{"formula": "low-density amorphous InGaZnO4 (5.53 g/cm³)", "case": "Zn atom (bonded to 4 O at 1.89 to 2.02 Å), melt-quench model no. 7, without defects", "xc": "r²SCAN", "remark": "such values missed their lab check; a learned potential made the glass", "quadrupole coupling C_Q of ⁶⁷Zn [MHz]": 30.4, "field-gradient asymmetry η": 0.52}
{"formula": "amorphous In-Ga-Zn-O (In:Ga:Zn = 1:1:4)", "case": "Zn atom (bonded to 5 O; 3.15 Å from the defect) at an O vacancy holding one H (charge -1; as H on metal; the missing O was bonded to 1 In, 1 Ga and 1 Zn; nearest metals Ga at 2.0 Å, In at 2.1 Å, Zn at 2.4 Å, In at 3.2 Å and Zn at 3.5 Å)", "xc": "LAK on r2SCAN geometries", "remark": "such values missed their lab check; a learned potential made the glass; it may ionize in a larger cell; metals trap two of the electrons, and in HSE06 such forms are almost never as stable as charge +1", "quadrupole coupling C_Q of ⁶⁷Zn [MHz]": -9.0}
{"formula": "In-Zn-O in the amorphous phase (In:Zn at. ratio 1:5)", "case": "Zn atom (bonded to 3 O; to 4 O without the defect; 2.58 Å from the defect) at an O vacancy (charge 0; the missing O was bonded to 1 In and 3 Zn; nearest metals Zn at 1.6 Å, Zn at 1.7 Å, In at 2.2 Å, Zn at 2.6 Å and Zn at 3.1 Å)", "xc": "LAK on r2SCAN geometries", "remark": "such values missed their lab check; a learned potential made the glass", "quadrupole coupling C_Q of ⁶⁷Zn [MHz]": 41.4}
{"formula": "amorphous In-Ga-Zn-O (In:Ga:Zn = 1:3:2)", "case": "Zn atom (bonded to 5 O; 3.24 Å from the defect) at an O vacancy (charge 0; the missing O was bonded to 1 In, 1 Ga and 1 Zn; nearest metals Zn at 1.5 Å, Ga at 1.6 Å, In at 2.5 Å, Ga at 3.1 Å and Ga at 3.1 Å)", "xc": "LAK on r2SCAN geometries", "remark": "such values missed their lab check; a learned potential made the glass; the sign means little, as η is near 1", "quadrupole coupling C_Q of ⁶⁷Zn [MHz]": -20.0}
{"formula": "amorphous In-Ga-Zn-O (In:Ga:Zn = 3:1:2)", "case": "Zn atom (bonded to 4 O at 1.92 to 2.05 Å), melt-quench model no. 6, without defects", "xc": "LAK on r2SCAN geometries", "remark": "such values missed their lab check; a learned potential made the glass", "quadrupole coupling C_Q of ⁶⁷Zn [MHz]": -18.0}
{"formula": "amorphous In-Ga-Zn oxide (In:Ga:Zn = 2:1:2)", "case": "Zn atom (bonded to 4 O; 3.17 Å from the defect) at an O vacancy (charge +2; the missing O was bonded to 2 In, 1 Ga and 1 Zn; nearest metals Zn at 2.0 Å, Ga at 2.4 Å, In at 2.4 Å, In at 2.4 Å and Zn at 3.2 Å)", "xc": "LAK on r2SCAN geometries", "remark": "such values missed their lab check; a learned potential made the glass; includes a lasting rearrangement of the glass", "quadrupole coupling C_Q of ⁶⁷Zn [MHz]": 28.8}
{"formula": "amorphous In-Ga-Zn-O (In:Ga:Zn = 2:1:1)", "case": "Zn atom (bonded to 4 O at 1.89 to 2.16 Å), melt-quench model no. 2, without defects", "xc": "HSE06 on r2SCAN geometries", "remark": "such values missed their lab check; a learned potential made the glass", "quadrupole coupling C_Q of ⁶⁷Zn [MHz]": 32.0}
{"formula": "amorphous In-Ga-Zn-O (In:Ga:Zn = 1:1:2)", "case": "Zn atom (bonded to 4 O; 2.42 Å from the defect) at interstitial H (charge -1; as a hydroxyl; nearest metals Zn at 2.4 Å, Ga at 2.6 Å, Ga at 2.7 Å, Zn at 3.0 Å and Ga at 3.0 Å)", "xc": "HSE06 on r2SCAN geometries", "remark": "such values missed their lab check; a learned potential made the glass; metals trap two of the electrons, and in HSE06 such forms are almost never as stable as charge +1", "quadrupole coupling C_Q of ⁶⁷Zn [MHz]": 47.5}
{"formula": "In-Zn-O in the amorphous phase (In:Zn at. ratio 1:3)", "case": "Zn atom (bonded to 4 O at 1.90 to 2.05 Å) (the lower in coupling of 2 such), melt-quench model no. 3, without defects", "xc": "HSE06 on r2SCAN geometries", "remark": "such values missed their lab check; a learned potential made the glass", "quadrupole coupling C_Q of ⁶⁷Zn [MHz]": -27.9}
{"formula": "amorphous In-Ga-Zn oxide (In:Ga:Zn = 1:3:6)", "case": "Zn atom (bonded to 4 O; 3.92 Å from the defect) at an O vacancy holding one H (charge -1; as H on metal; the missing O was bonded to 1 Ga and 3 Zn; nearest metals Zn at 1.4 Å, Zn at 1.4 Å, Zn at 1.6 Å, Zn at 3.4 Å and Zn at 3.4 Å)", "xc": "LAK on r2SCAN geometries", "remark": "such values missed their lab check; a learned potential made the glass; metals trap two of the electrons, and in HSE06 such forms are almost never as stable as charge +1", "quadrupole coupling C_Q of ⁶⁷Zn [MHz]": -19.0}
{"formula": "amorphous In-Ga-Zn-O (In:Ga:Zn = 2:3:1)", "case": "Zn atom (bonded to 4 O; 2.28 Å from the defect) at interstitial H (charge -1; as H on metal; nearest metals Zn at 1.6 Å, Ga at 1.9 Å, Zn at 2.3 Å, Ga at 2.8 Å and Ga at 3.0 Å)", "xc": "r²SCAN", "remark": "such values missed their lab check; a learned potential made the glass; usually not the lowest form at this charge", "quadrupole coupling C_Q of ⁶⁷Zn [MHz]": 26.4, "field-gradient asymmetry η": 0.60}
{"formula": "amorphous In-Ga-Zn oxide (In:Ga:Zn = 2:1:3)", "case": "Zn atom (bonded to 4 O; 3.74 Å from the defect) at an O vacancy (charge +2; the missing O was bonded to 1 In and 2 Zn; nearest metals Zn at 2.2 Å, Zn at 2.3 Å, In at 2.4 Å, Zn at 3.1 Å and In at 3.1 Å)", "xc": "r²SCAN", "remark": "such values missed their lab check; a learned potential made the glass", "quadrupole coupling C_Q of ⁶⁷Zn [MHz]": 39.2, "field-gradient asymmetry η": 0.31}
{"formula": "Ga-Zn-O in the amorphous phase (Ga:Zn at. ratio 1:5)", "case": "Zn atom (bonded to 3 O; to 4 O without the defect; 2.80 Å from the defect) at an O vacancy (charge +2; the missing O was bonded to 4 Zn; nearest metals Zn at 2.3 Å, Zn at 2.7 Å, Zn at 2.8 Å, Zn at 3.4 Å and Zn at 3.7 Å)", "xc": "r²SCAN", "remark": "such values missed their lab check; a learned potential made the glass", "quadrupole coupling C_Q of ⁶⁷Zn [MHz]": 43.1, "field-gradient asymmetry η": 0.58}
{"formula": "In-Zn-O in the amorphous phase (In:Zn at. ratio 5:1)", "case": "Zn atom (bonded to 4 O; 2.80 Å from the defect) at interstitial H (charge -1; as H on metal; nearest metals In at 1.9 Å, In at 1.9 Å, Zn at 2.8 Å, Zn at 2.9 Å and In at 3.1 Å)", "xc": "HSE06 on r2SCAN geometries", "remark": "such values missed their lab check; a learned potential made the glass; usually not the lowest form at this charge; includes a lasting rearrangement of the glass", "quadrupole coupling C_Q of ⁶⁷Zn [MHz]": 18.4}
{"formula": "amorphous In-Ga-Zn-O (In:Ga:Zn = 5:1:3)", "case": "Zn atom (bonded to 5 O at 1.99 to 2.14 Å), melt-quench model no. 3, without defects", "xc": "LAK on r2SCAN geometries", "remark": "such values missed their lab check; a learned potential made the glass", "quadrupole coupling C_Q of ⁶⁷Zn [MHz]": 17.2}
{"formula": "amorphous In-Ga-Zn-O (In:Ga:Zn = 10:1:1)", "case": "Zn atom (bonded to 4 O; to 5 O without the defect; 2.43 Å from the defect) at an O vacancy holding one H (charge +1; as H on metal; the missing O was bonded to 3 In and 1 Zn; nearest metals In at 2.1 Å, In at 2.2 Å, Zn at 2.4 Å, In at 2.8 Å and In at 3.4 Å)", "xc": "HSE06 on r2SCAN geometries", "remark": "such values missed their lab check; a learned potential made the glass", "quadrupole coupling C_Q of ⁶⁷Zn [MHz]": 30.1}
{"formula": "amorphous In-Ga-Zn-O (In:Ga:Zn = 3:1:1)", "case": "Zn atom (bonded to 4 O at 1.92 to 2.00 Å), melt-quench model no. 2, without defects", "xc": "r2SCAN with semicore states", "remark": "such values missed their lab check; a learned potential made the glass", "quadrupole coupling C_Q of ⁶⁷Zn [MHz]": -16.8}
{"formula": "amorphous In-Ga-Zn-O (In:Ga:Zn = 4:2:3)", "case": "Zn atom (bonded to 4 O; to 3 O without the defect; 3.88 Å from the defect) at an O vacancy holding one H (charge -1; as H on metal; the missing O was bonded to 2 In and 2 Zn; nearest metals Zn at 1.8 Å, Zn at 1.9 Å, In at 2.1 Å, In at 2.5 Å and Zn at 3.6 Å)", "xc": "r²SCAN", "remark": "such values missed their lab check; a learned potential made the glass; it may ionize in a larger cell; metals trap two of the electrons, and in HSE06 such forms are almost never as stable as charge +1", "quadrupole coupling C_Q of ⁶⁷Zn [MHz]": 20.7, "field-gradient asymmetry η": 0.35}
{"formula": "amorphous Ga-Zn oxide (Ga:Zn = 5:1)", "case": "Zn atom (bonded to 5 O; 2.39 Å from the defect) at interstitial H (charge -1; as a hydroxyl; nearest metals Zn at 2.4 Å, Ga at 2.4 Å, Ga at 2.9 Å, Ga at 3.1 Å and Ga at 3.6 Å)", "xc": "r²SCAN", "remark": "such values missed their lab check; a learned potential made the glass; metals trap two of the electrons, and in HSE06 such forms are almost never as stable as charge +1; includes a lasting rearrangement of the glass", "quadrupole coupling C_Q of ⁶⁷Zn [MHz]": 9.4, "field-gradient asymmetry η": 0.79}
{"formula": "amorphous In-Ga-Zn-O (In:Ga:Zn = 5:1:6)", "case": "Zn atom (bonded to 4 O; 3.22 Å from the defect) at interstitial H (charge -1; as a hydroxyl; nearest metals Zn at 2.4 Å, Ga at 2.5 Å, Zn at 2.6 Å, In at 2.8 Å and In at 3.0 Å)", "xc": "r²SCAN", "remark": "such values missed their lab check; a learned potential made the glass; it may ionize in a larger cell; metals trap two of the electrons, and in HSE06 such forms are almost never as stable as charge +1", "quadrupole coupling C_Q of ⁶⁷Zn [MHz]": 28.6, "field-gradient asymmetry η": 0.43}
{"formula": "Ga-Zn-O in the amorphous phase (Ga:Zn at. ratio 1:2)", "case": "Zn atom (bonded to 4 O at 1.93 to 2.12 Å), melt-quench model no. 1, without defects", "xc": "r²SCAN", "remark": "such values missed their lab check; a learned potential made the glass", "quadrupole coupling C_Q of ⁶⁷Zn [MHz]": 19.5, "field-gradient asymmetry η": 0.71}
{"formula": "In-Zn-O in the amorphous phase (In:Zn at. ratio 1:2)", "case": "Zn atom (bonded to 4 O; 2.57 Å from the defect) at interstitial H (charge +1; as a hydroxyl; nearest metals Zn at 2.5 Å, Zn at 2.6 Å, In at 2.6 Å, In at 2.6 Å and Zn at 2.8 Å)", "xc": "r²SCAN", "remark": "such values missed their lab check; a learned potential made the glass", "quadrupole coupling C_Q of ⁶⁷Zn [MHz]": 25.3, "field-gradient asymmetry η": 0.61}